1. cleavage of chain-like *C6 into 2 *CCC on the (0001) facet of Ru, chain-C6: a chain of bare carbon atoms: optB88-vdW//rev-vdW-DF2 (remark: the same calculation in rev-vdW-DF2 missed its lab check) activation barrier from the adsorbed reactant 1.25 eV
2. MoO2Cl2* dissociation to MoO2Cl* + Cl* on Cl/Mo(110) with an initial coverage of 8.0 Cl atoms/nm², 1.12 nm² cell: RPBE//rev-vdW-DF2 (remark: the layer rearranges into a higher form than its reference, and a lower one may exist; the reactant is unbound in this method, so this means little) activation barrier from the adsorbed reactant 0.44 eV
3. *CH3CNH → *CH2CNH + *H over Rh(111): r2SCAN+rVV10//rev-vdW-DF2 (remark: the same calculation in rev-vdW-DF2 missed its lab check; the slab's lower magnetic state isn't used) activation barrier from the adsorbed reactant 0.78 eV
4. *IrCl(CO)2 → *Ir(CO)2 + *Cl over Ir(111): r2SCAN+rVV10//rev-vdW-DF2 (remark: the same calculation in rev-vdW-DF2 missed its lab check) activation barrier from the adsorbed reactant 0.38 eV
5. W((CH3)3CN)(N(CH3)2)* → W(N(CH3)2)* + (CH3)3CN* on the W(110) surface: rev-vdW-DF2 (remark: this method missed its lab check; an earlier saddle may be higher; the saddle is mainly another motion than the bond's breaking) activation barrier from the adsorbed reactant 0.59 eV
6. reaction B2* → 2 B* on Ru/Si-terminated CsCl-type RuSi(110): rev-vdW-DF2 (remark: this method missed its lab check) activation barrier from the adsorbed reactant 0.63 eV
7. decomposition of adsorbed H2O to adsorbed OH and adsorbed H on the silicon-terminated (10-11) face of hexagonal MoSi2: RPBE//rev-vdW-DF2 activation barrier from the adsorbed reactant 0.47 eV, energy of the transition state relative to the gas-phase reactant 0.45 eV